In substituting for Si at the MoSi2(110)/Si(111) interface, 1.95×10¹⁴ per cm² | HSE06 (remark: an idealized interface; the same calculation in r2SCAN failed its lab check) | change in n-type Schottky barrier height (doped − undoped) 0.06 eV
Cl_i at the TiN(001)/Si(001) interface, 1.35×10¹⁴ per cm² | r²SCAN (remark: the Fermi level reaches a band edge; a lone dopant may differ; an idealized interface; this method failed its lab check) | change in n-type Schottky barrier height (doped − undoped) 0.24 eV